Computed values

Task: estimate the r²SCAN+rVV10 result for bis(cyclopentadienyl)dimethylhafnium adsorbed on a full inhibitor layer of 3-hexyne (bound by hexyne → C6H9* + ½ H2; 2.7 per nm²), less one molecule per cell, on bare Cu(111) (1.48 nm² cell).
Answer: shortest distance from the molecule's H to the surface's Cu 2.87 Å, height of the precursor's Hf above the undisturbed layer's top heavy atom 2.1 Å and net Bader charge of the adsorbed molecule -0.03 e